First-principles data

A Ga atom (neighbours O at 1.86, 1.89 and 1.90 Å; H at 1.54 Å; nearest metal Ga at 3.09 Å; 1.54 Å from the defect) at an O vacancy holding one H (charge -1; as H on metal; the missing O was bonded to 3 Ga; nearest metals Ga at 1.7 Å, Ga at 1.8 Å, Ga at 2.2 Å, In at 3.2 Å and Ga at 3.4 Å) in amorphous In-Ga-O with In:Ga = 1:5 was studied in LAK on r²SCAN geometries (remark: such values missed their lab check; a learned potential made the glass; metals trap two of the electrons, and in HSE06 such forms are almost never as stable as charge +1), where its ⁷¹Ga quadrupole coupling constant (C_Q) equals -15.4 MHz and its η (EFG) equals 0.88.
A Ga atom (bonded to 5 O; 3.90 Å from the defect) at an O vacancy (charge 0; the missing O was bonded to 1 In, 2 Ga and 1 Zn; nearest metals Ga at 1.5 Å, Zn at 1.8 Å, In at 2.3 Å, Ga at 2.8 Å and Zn at 3.1 Å) in amorphous phase of In-Ga-Zn-O with 1:4:1 cation stoichiometry was studied in HSE06 on r²SCAN geometries (remark: such values missed their lab check; a learned potential made the glass), where its ⁷¹Ga quadrupole coupling constant (C_Q) equals -22.0 MHz.
A Ga atom (bonded to 4 O; 3.63 Å from the defect) at an O vacancy (charge 0; the missing O was bonded to 2 Ga and 1 Zn; nearest metals Ga at 1.4 Å, Ga at 1.7 Å, Zn at 2.3 Å, Ga at 3.1 Å and Ga at 3.1 Å) in amorphous Ga-Zn oxide (Ga:Zn = 2:1) was studied in HSE06 on r²SCAN geometries (remark: such values missed their lab check; a learned potential made the glass), where its ⁷¹Ga quadrupole coupling constant (C_Q) equals -18.0 MHz.
A Ga atom (bonded to 5 O; 3.72 Å from the defect) at an O vacancy holding one H (charge -1; as H on metal; the missing O was bonded to 2 In and 2 Ga; nearest metals In at 1.8 Å, Ga at 2.0 Å, In at 2.1 Å, Ga at 2.5 Å and Ga at 3.7 Å) in amorphous In-Ga-O with In:Ga = 1:2 was studied in DFT (r2SCAN) (remark: such values missed their lab check; a learned potential made the glass; metals trap two of the electrons, and in HSE06 such forms are almost never as stable as charge +1), where its ⁷¹Ga quadrupole coupling constant (C_Q) equals -15.7 MHz and its η (EFG) equals 0.47.
Within LAK on r²SCAN geometries, a Ga atom (bonded to 4 O; 3.42 Å from the defect) at an O vacancy (charge 0; the missing O was bonded to 3 In; nearest metals In at 1.9 Å, In at 1.9 Å, In at 2.5 Å, In at 3.0 Å and Ga at 3.4 Å) in amorphous phase of In-Ga-Zn-O with 3:2:1 cation stoichiometry (remark: such values missed their lab check; a learned potential made the glass) is found to have a ⁷¹Ga quadrupole coupling constant (C_Q) of 16.7 MHz.
Within DFT (r2SCAN), a Ga atom (bonded to 5 O; 3.32 Å from the defect) at an O vacancy (charge +2; the missing O was bonded to 3 Ga; nearest metals Ga at 1.6 Å, Ga at 2.1 Å, Ga at 2.2 Å, Ga at 3.1 Å and Ga at 3.3 Å) in amorphous Ga2O3 (remark: such values missed their lab check; a learned potential made the glass; includes a lasting rearrangement of the glass) is found to have a ⁷¹Ga quadrupole coupling constant (C_Q) of 26.7 MHz and a η (EFG) of 0.49.
A Ga atom (bonded to 4 O; 2.96 Å from the defect) at interstitial H (charge -1; as a hydroxyl; nearest metals Zn at 2.6 Å, Ga at 2.6 Å, Zn at 2.7 Å, Zn at 2.8 Å and Ga at 2.9 Å) in amorphous Ga-Zn-O with Ga:Zn = 1:1 was studied in DFT (r2SCAN) (remark: such values missed their lab check; a learned potential made the glass; metals trap two of the electrons), where its ⁷¹Ga quadrupole coupling constant (C_Q) equals -23.8 MHz and its η (EFG) equals 0.57.
A Ga atom (bonded to 4 O at 1.81 to 1.89 Å) in amorphous phase of In-Ga-Zn-O with 2:3:1 cation stoichiometry (pristine structure from quench run 3) was studied in HSE06 on r²SCAN geometries (remark: such values missed their lab check; a learned potential made the glass), where its ⁷¹Ga quadrupole coupling constant (C_Q) equals -17.0 MHz.